* La2Ru3RhGe4 (space group P-4m2): DFT-r2SCAN unscreened plasma energy of free electrons 3.64 eV, least unscreened plasma energy over polarisations 2.97 eV, lowest plasmon 14.41 eV, sunlight absorbed by an opaque piece 50 %, daylight through a 10 nm film 27 %, width of hyperbolic range 0.00 eV
* CsNa2BS3 (space group Pmmn): r²SCAN+rVV10 shifted to the HSE06 gap refractive index at long wavelengths 1.91, electronic permittivity 3.65, refractive index at 589 nm 1.97, birefringence at long wavelengths 0.189, birefringence at 589 nm 0.221, Abbe number 21
* Na6AmO6 (space group R-3): DFT-r2SCAN computed least direct gap 0.60 eV, computed band gap with spin-orbit coupling 0.56 eV
* ScGaTe3 (space group Pnma): r²SCAN+rVV10 electron density of states mass 1.1 m_e, effective density of conduction states at 300 K 3e+19 per cm³, distance to the next conduction band 0.00 eV, hole mass 0.43 m_e, hole density of states mass 0.88 m_e, effective density of valence states at 300 K 2.1e+19 per cm³
* Au2TaAl (space group P4mm): DFT-r2SCAN volume 16.7 Å³ per atom
* YOs4P12 (space group Im-3): DFT-r2SCAN nearest neighbours (P–P) 2.30 Å, nearest neighbours (Os–P) 2.36 Å, nearest neighbours (Y–P) 3.10 Å
* CuRhO3 (space group Cmmm): r²SCAN+U field gradient Vzz (Rh) 5.83 ×10²¹ V/m², field gradient's asymmetry (Rh) 0.26
* Hf2MnPt9 (space group P4/mmm): DFT-r2SCAN bulk modulus 240 GPa
* CaLa2Ir9 (space group R-3m): DFT-r2SCAN volume 18.3 Å³ per atom
* C8H20S2Si2 (space group P-1): DFT-HSE06 computed least direct gap 5.40 eV, computed band gap with spin-orbit coupling 5.33 eV
* ThMgHg (space group P-62m): DFT-r2SCAN states at Fermi level with spin-orbit coupling 0.20 per eV per atom
* Sr2PtAu3Ga4 (space group P-4m2): DFT-r2SCAN states at the Fermi level 0.45 per eV per atom